Computed values

When a surface Zr atom (bonded to 6 O, and to O of the adsorbate; 1.6 Å below the adsorbate-free surface's top heavy atom) beside intact adsorbed CF3COOH on ZrO2(-111) (monoclinic, hydroxylated, bridging OH at 4.5 nm⁻²) (coverage 0.75 per nm²) is calculated with PBEsol ΔSCF on r2SCAN+rVV10 geometries (remark: its lab check passed, but had no case like this; at best metastable, as a reacted form is lower; a bond of the surface opens; less sure for a transition metal in a compound), the Zr 3d5/2 relative binding energy (substrate line set to zero) is 0.20 eV.